## gaseous TaCl5(OH2)⁻, doublet, anion of: aquapentachlorotantalum
ωB97X-D3(BJ) results
shortest Ta-Cl distance (center to ligand): 2.331 Å
longest Ta-Cl distance (center to ligand): 2.451 Å
Ta-O distance: 2.318 Å
smallest Cl-Ta-Cl angle: 87 degrees
largest Cl-Ta-Cl angle: 169 degrees
smallest Cl-Ta-O angle: 77 degrees